1. TaNiIrPt (space group I-4m2): r²SCAN mean interband ε2 from 800 to 2500 nm 33